First-principles data

r²SCAN predicts that LaMgPt2 (R-3m) has a real part of the dielectric constant at a wavelength of 633 nm of -0.53 and an imaginary part of the dielectric function at 633 nm of 20.

r²SCAN gives PdZn₅ (Pmmn, #59) a real part of the dielectric constant at a wavelength of 633 nm of -18 and an imaginary part of the dielectric function at 633 nm of 17.

r²SCAN predicts that YIr₆Ge₃Si (P6̄m2, #187) has a real part of the dielectric constant at a wavelength of 633 nm of 7.7 and an imaginary part of the dielectric function at 633 nm of 21.

r²SCAN+rVV10 predicts that La₄SnAs₂Se (P2/m, #10) has a real part of the dielectric constant at a wavelength of 633 nm of 6.5 and an imaginary part of the dielectric function at 633 nm of 7.4.